Q: What does r2SCAN+rVV10 give for a shorted parallel-plate capacitor made of (0001)-oriented WZ AlN and (111)-oriented, niobium-terminated NbN electrodes (8 cation planes thick, rock-salt NbN strained to fit the film, abrupt single-domain model, at the interface that the polarization points toward) (remark: not checked against measurements; an electrode reconstructed)?
A: The Al(film)–Nb(electrode) contacts per unit interface area is 36.0 per nm², the d_min(Al_film–Nb_electrode) is 2.90 Å and the interatomic distance averaged over Al(film)···Nb(electrode) contacts is 2.90 Å.